Simulation summary

Crystal & Symmetry & System & Method & Remark & M$_{tot}$ per cell [μB] & Largest on-site spin moment [μB] \\
\hline
Sr$_2$LaFeO$_6$ & R$\bar{3}$ & Na$_{Sr}$ center, sublattice concentration 1/6 & DFT (PBE) & - & 10 & 2.410 \\
GeSi5N8 & Pm & O substituting for N (site 6 of 8), 1 in 24 & DFT (PBE) & doubtful & 0.444 & 0.022 \\